MoOCl4 on Al-precovered Mo(110) (14.3 Al/nm²), cell cross-section 1.12 nm^2 | r2SCAN+rVV10//rev-vdW-DF2 (remark: the same calculation in rev-vdW-DF2 missed its lab check on clean surfaces; it may split as it lands) | E_ads (negative if bound): -5.02 eV
OsAl (Pm-3m, no. 221), free-standing [111] NW (diameter 0.96 nm), 28-atom Al14Os14 repeat unit | RPBE on rescaled r2SCAN geometries (remark: functionals differ widely on its moments) | maximum magnetic moment per atomic site: 0.41 Bohr magnetons | lowest site magnetic moment (largest moment taken as positive): -0.01 Bohr magnetons | sum of local magnetic moments per 28-atom cell: 1.81 Bohr magnetons
amorphous phase of In-Ga-Zn-O with 4:1:1 cation stoichiometry, O atom (bonded to 4 In at 2.07 to 2.37 Å), quenched sample no. 7, free of defects | r2SCAN with semicore states (remark: such values missed their lab check; a learned potential made the glass) | C_Q(¹⁷O): 3.01 MHz
Si•(Si₂Ge) dangling bond near the HfO2/SiO2/Si0.5Ge0.5(001) interface with the Si0.5Ge0.5 held to the Si in-plane lattice, 0.5 Å into the Si0.5Ge0.5 from interface 1, the upper (001) face of Si0.5Ge0.5 against SiO2, total charge 0, reaction: Si• + H2 → Si-H + H | HISS (remark: one path at one site in one model; the bonds that change differ from those named; the same calculation in HSE06 missed its lab check) | energy of the separated products relative to the separated reactants: 1.01 eV